Within DFT (r2SCAN), Sc$_5$TiIr$_6$ (Immm) is found to have a plasma frequency of 4.45 eV, a rms Fermi velocity of 4.65 ×10⁵ m/s, a resistivity times mean free path of 12.8 ×10⁻¹⁶ Ω m², a lowest plasma frequency of 2.61 eV, a highest plasma frequency of 5.23 eV and a resistivity times mean free path along best axis of 9.30 ×10⁻¹⁶ Ω m².
PbMgNpO6 (P-31c) was studied in DFT (r2SCAN), where its energy of formation equals -2.28 eV/atom.
Within DFT (r2SCAN), GdNi$_3$Al$_9$ (R32) is found to have a mean Bader charge (Gd) of 1.30 e, a mean Bader charge (Ni) of -3.73 e and a mean Bader charge (Al) of 1.16 e.
Within DFT (r2SCAN), Zr4As3 (I-43d) is found to have a colour CIELAB (L*) of 76, a colour CIELAB (a*) of 1, a colour CIELAB (b*) of 12 and a colour CIELAB (C*) of 12.
Within DFT (r2SCAN), Y2Mg3Al2 (Cmmm) (remark: elastically unstable) is found to have a density of 3.03 g/cm³.
In$_4$BiTe$_2$ (C2/m) was studied in r2SCAN+rVV10, where its resistivity times mean free path along worst axis equals 63.8 ×10⁻¹⁶ Ω m².
Within r2SCAN+rVV10, InSb$_3$ (P4/nmm) is found to have a volume of 29.4 Å³/atom.
TlCuF2 (P21/m) was studied in r2SCAN+rVV10, where its electron mass (at 10° from [10−1]) equals 0.54 m_e, its electron mass (along b) equals 1.5 m_e and its electron mass (at 9° from [101]) equals 2.0 m_e.
Within r2SCAN+U shifted to the HSE06 gap, Cs$_2$TiF$_5$ (Pmmm) is found to have a refractive index at long wavelengths of 1.47, an electronic permittivity of 2.15, a refractive index at 589 nm of 1.48, a birefringence at long wavelengths of 0.016, a birefringence at 589 nm of 0.016 and a Abbe number of 72.
CrTiSnO$_6$ (P4$_2$nm) was studied in r2SCAN+U, where its mean spins with what they induce (Cr) equals 2 μB.
CaCu4Ga8 (I4/mmm) was studied in DFT (r2SCAN), where its permittivity at 633 nm (ε1) equals -24 and its permittivity at 633 nm (ε2) equals 34.
Ca$_3$Ag$_6$Ga$_5$ (Pmmn) was studied in DFT (r2SCAN), where its computed band gap equals 0.00 eV.
Cs2UO2Br4 (P21/c) was studied in r2SCAN+rVV10, where its mean Bader basin volume (Cs) equals 37.7 Å³, its mean Bader basin volume (U) equals 16.8 Å³, its mean Bader basin volume (O) equals 18.0 Å³ and its mean Bader basin volume (Br) equals 40.5 Å³.
Within DFT (r2SCAN), HfMnGe (P$\bar{6}$2m) is found to have an electrons per atom (filled shells, Ge 4p) of 3.3 and a band centre from the Fermi level (filled shells, Ge 4p) of -3.41 eV.
PbNpIrO$_6$ (P$\bar{3}$1c) was studied in r2SCAN shifted to the HSE06 gap, where its computed onset above band gap equals 0.07 eV, its onset of direct absorption at 10 per μm equals 2.00 eV, its direct absorption at 589 nm equals 16 per μm and its efficiency of an ideal solar cell 0.5 μm thick by direct absorption equals 29.3 %.
BaScHS2 (P4/mmm) was studied in r2SCAN shifted to the HSE06 gap, where its refractive index at 589 nm (across c) equals 2.75 and its refractive index at 589 nm (along c) equals 2.30.